Simulation summary

compound & case & method & remark & result \\
\hline
α-cristobalite SiO2(101) with 4.9 single silanols per nm² & band of the O-H stretch of OH bonded to Hf (the lower in wavenumber of 2 such; one mode per cell) at the reacting site after the step Hf-O-H* + SiCl4 → Hf-O-SiCl3* + HCl (earlier: HfCl4 binds at O-H and loses Cl as HCl, then H2O replaces the grafted group's Cl with OH, releasing HCl (three times)), 1.6 nm² cell & PBEsol & such values missed their lab check in r2SCAN+rVV10; the product may have lower forms & harmonic frequency 3710 cm^-1 \\
otherwise H-covered Si(110) & gain peak (mostly the Si-H stretch of SiH bonded to three Si) in the infrared difference spectrum (after less before, reacting groups only, field normal to the surface, 20 cm-1 line width) of the step SiHCl3(g) → SiHCl2* + Cl* (at two bonded surface atoms (bare Si and bare Si)), 1.3 nm² cell & r2SCAN+rVV10 & the product may have lower forms & harmonic frequency 2180 cm^-1 \\
hydroxylated (-111) surface of monoclinic HfO$_{2}$ with 2.3 terminal OH/nm² and 2.3 bridging OH/nm² & band of the antisymmetric C-H stretch of CH3 bonded to O (6 modes per cell) at the reacting site after the step O-H* + Hf(OMe)4 → O-Hf(OMe)3* + MeOH, cell covering 1.3 square nanometres & rev-vdW-DF2 & such values missed their lab check in r2SCAN+rVV10; the product may have lower forms & intensity-weighted band centre (harmonic) 2977 cm^-1 \\
β-Si$_{3}$N$_{4}$(0001) with surface densities of 6.0 nm⁻² for NH$_{2}$ and 6.0 nm⁻² for NH & gain peak (mostly the antisymmetric C-H stretch of CH3 bonded to Si) in the infrared difference spectrum (after less before, reacting groups only, field normal to the surface, 20 cm-1 line width) of the step N-H* + SiMe3Cl → N-SiMe3* + HCl, cell covering 1.5 square nanometres & r2SCAN+rVV10 & such values missed their lab check in r2SCAN+rVV10; the product may have lower forms & harmonic frequency 3091 cm^-1 \\